DFT results

Within transition-state theory on rev-vdW-DF2//r2SCAN+rVV10, the reaction Hf(NMe2)4 → HfC8H24N4(H)* (in which the surface's O-H bond parts, with what it took from the surface in brackets; Hf(NMe2)4 = tetrakis(dimethylamido)hafnium) at a full inhibitor layer of butyltrihydroxysilane (bound by Si(nBu)(OH)3 + OH* → SiC4H11O3* + H2O; 4.2 per nm²), less one molecule per cell, on a-HfO2 slab with 6.7 surface OH per nm² (lateral cell area 1.19 nm², under 10 Pa of gas) (remark: not checked against measurements; from a constrained structure, not a true saddle; one patch of a glass that a learned potential made; the product can fall back, so it assumes a further step that takes 1 s; the reference layer relaxed to a lower form; with estimated vibrations) is found to have a log10 of the net turnover frequency in s⁻¹ at 150 °C, neglecting competing reactions of -6.6, a log10 of the net turnover frequency in s⁻¹ at 250 °C, neglecting competing reactions of -9.3 and a log10 of the net turnover frequency in s⁻¹ at 350 °C, neglecting competing reactions of -11.2.

Within r2SCAN+rVV10, the reaction [C6H6N]* + RuCpEt(CO)2 → [C6H6N]Ru(C5H5)Et(CO)* + CO (RuCpEt(CO)2 = dicarbonyl(cyclopentadienyl)(ethyl)ruthenium) at a full inhibitor layer of aniline (bound by aniline → C6H6N* + ½ H2; 4.5 per nm²), less one molecule per cell, on bare TiN(100) surface (lateral cell area: 1.78 nm²) (remark: not checked against measurements; from a constrained structure, not a true saddle) is found to have an apparent activation energy relative to the separated reactants of 2.46 eV and an activation energy E_a referenced to the adsorbed state of 3.34 eV.

Within transition-state theory on r2SCAN+rVV10, the reaction [C4H9S]* + Ru(EtCp)2 → EtCp* + [C4H9S]Ru(EtCp) (Ru(EtCp)2 = bis(ethylcyclopentadienyl)ruthenium) at a full inhibitor layer of butanethiol (bound by BuSH → C4H9S* + ½ H2; 6.1 per nm²) on W (110), bare (lateral cell area 1.48 nm², under 10 Pa of gas) (remark: not checked against measurements; an inhibitor lifts off the surface, over an unknown barrier; from a constrained structure, not a true saddle; its electronic state is in doubt; the final products' energy is unknown; with estimated vibrations) is found to have a log10 of the net turnover frequency in s⁻¹ at 150 °C, neglecting competing reactions of -91.1, a log10 of the net turnover frequency in s⁻¹ at 250 °C, neglecting competing reactions of -74.1 and a log10 of the net turnover frequency in s⁻¹ at 350 °C, neglecting competing reactions of -62.4.

The reaction [C6H5N]H* + Ru(EtCp)2 → [C6H5N]Ru(EtCp)* + EtCpH (Ru(EtCp)2 = bis(ethylcyclopentadienyl)ruthenium) at a full inhibitor layer of aniline (bound by aniline → C6H6N* + H*; 1.4 per nm²) on dried amorphous SiO2 with 1.4 × 10¹⁴ free OH/cm² and strained, exposed surface Si (lateral cell area: 1.45 nm²) was studied in r2SCAN+rVV10 (remark: one patch of a glass that a learned potential made; the slab has a lower form), where its interatomic distance between the reacting hydrogen and carbon atoms at the transition state equals 1.36 Å, its interatomic distance between the reacting ruthenium and nitrogen atoms at the transition state equals 2.31 Å, its interatomic distance between the reacting nitrogen and hydrogen atoms at the transition state equals 1.33 Å, its shortest of the 5 reacting Ru–C distances at the transition state equals 2.18 Å and its d(Ru–C)_TS, longest of 5 reacting pairs equals 3.01 Å.

Within transition-state theory on optB88-vdW//r2SCAN+rVV10, the reaction [C4H11O3Si]H* + Ru(EtCp)2 → [C4H11O3Si]Ru(EtCp)* + EtCpH (Ru(EtCp)2 = bis(ethylcyclopentadienyl)ruthenium) at a full inhibitor layer of butyltrihydroxysilane (bound by Si(nBu)(OH)3 → SiC4H11O3* + ½ H2; 5.1 per nm²) on Ru (0001), bare (lateral cell area 1.57 nm², under 10 Pa of gas) (remark: not checked against measurements; from a constrained structure, not a true saddle; the final products' energy is unknown; with estimated vibrations) is found to have a log10 of the net turnover frequency in s⁻¹ at 150 °C, neglecting competing reactions of -49.2, a log10 of the net turnover frequency in s⁻¹ at 250 °C, neglecting competing reactions of -40.1 and a log10 of the net turnover frequency in s⁻¹ at 350 °C, neglecting competing reactions of -33.9.

The reaction [C8H17O3P]H* + HfCl4 → [C8H17O3P]HfCl3* + HCl at a full inhibitor layer of octylphosphonic acid (bound by OctPO3H2 → PC8H18O3* + ½ H2; 5.4 per nm²), less one molecule per cell, on bare Cu(111) (1.48 nm² cell) was studied in r2SCAN+rVV10 (remark: the reference layer relaxed to a lower form), where its interatomic distance between the reacting hydrogen and chlorine atoms at the transition state equals 1.33 Å, its interatomic distance between the reacting hafnium and oxygen atoms at the transition state equals 2.12 Å, its interatomic distance between the reacting oxygen and hydrogen atoms at the transition state equals 1.76 Å and its interatomic distance between the reacting hafnium and chlorine atoms at the transition state equals 2.85 Å.